crystal & symmetry & method & lowest optical phonon at the zone centre (negative if imaginary) [cm⁻¹] \\
\hline
ScPt2Ga & P63/mmc & PET-MAD-S 1.6 (machine-learned potential) & 58.40 \\